formula & space group & case & functional & remark & result \\
\hline
Si3 Ti5 & P6₃/mcm, #193 & molybdenum hopping between interstitial positions & PBEsol on r2SCAN geometries & not checked against measurements; a lower, disordered structure isn't counted; a lower path may be missing & E_m along [001] 0.49 eV; formation energy of the highest transition state for Mo migration, referenced to bulk Mo 3.05 eV; diffusion barrier between interstitial sites, excluding paths that rest on a host atom's site 0.34 eV \\
C & Fd-3m & In migration by the vacancy mechanism, path: the lowest for long-range travel, on C's site, paired with a vacancy of C, charge +1 & HSE06 & - & migration barrier 11.28 eV \\
the Mo vacancy on bcc Mo(110) & - & in a larger cell of 126 sites, ideal cut & PBEsol & the same calculation in r2SCAN missed its lab check on pure metals' adatoms & E_m (∥ [001]) 1.21 eV; E_m (⊥ [001]) 1.21 eV \\
monoclinic ZrO₂ & - & gold hopping between interstitial positions, path: the lowest for long-range travel within one plane, charge +3 & PBEsol & not checked against measurements & migration barrier 3.74 eV \\
Al4 Ca1 & I4/mmm, #139 & Ca_Al–V_Al defect complex & RPBE & the same calculation in r2SCAN missed its lab check on diffusion in compounds & activation energy for migration within the ab plane 1.28 eV; E_a for diffusion in the a–b plane, formation energy included, stoichiometric material at 300 °C 3.32 eV; basal-plane migration barrier relative to the lowest metastable state on the path 1.09 eV; migration energy E_m (∥ c) 2.09 eV; E_a of diffusion along [001], formation energy included, stoichiometric material at 300 °C 4.14 eV \\
Hf & P6₃/mmc, #194 & copper diffusion via vacancies, substitutional on the Hf site, paired with V_Hf & optB86b-vdW on r2SCAN geometries & not checked against measurements & E_m in the (001) plane 0.71 eV; E_m (3D), upper bound 0.86 eV; highest transition-state energy among the impurity hops, referenced to the ground-state impurity–vacancy complex 0.71 eV; solute–vacancy binding energy (positive = attractive) 0.03 eV \\
Al adatom on the Sc-terminated (111) surface of CsCl-type ScAl & - & lowest-energy termination, no surface reconstruction & PBEsol & the same calculation in r2SCAN missed its lab check on pure metals' adatoms; this ideal face wouldn't be stable in equilibrium & migration barrier 1.00 eV \\
isolated Cu adatom on an (100)-oriented fcc Cu surface & - & unreconstructed surface & PBEsol & the same calculation in r2SCAN missed its lab check & migration barrier 0.62 eV; activation energy of diffusion, formation plus migration 1.32 eV \\